DFT results

Calculations on a shorted ferroelectric capacitor with P4mm PbTiO₃(001) meeting the terminal Co plane of CoAl(001) at both interfaces (16 cation planes thick, ending in TiO₂ below and PbO above, CsCl-type CoAl strained to fit the film, abrupt single-domain model, polarized away from the top interface) with RPBE on r2SCAN+rVV10 geometries (remark: not checked against measurements; sensitive to spin; carriers spilled into the film in r2SCAN+rVV10, so barriers and fields reflect a pinned band edge, not the interface) yield an out-of-plane electric field E_z inside the film (negative if antiparallel to P) of -3.0 MV/cm. With PBEsol on r2SCAN+rVV10 geometries, we obtain for the short-circuited TiN(111)/Pca2_1-Hf₀.₅Zr₀.₅O₂(001)/TiN(111) heterostructure with each electrode terminated by its Ti plane (8 cation planes thick, ordered alloy, rock-salt TiN strained to fit the film, abrupt single-domain model, polarization counted from cubic fluorite, with Y in place of all the outermost cations and 1/2 O removed for each outermost cation at its top interface, polarized away from the top interface) (remark: not checked against measurements; the film became distorted at an interface) an out-of-plane electric field E_z inside the film (negative if antiparallel to P) of -7.5 MV/cm.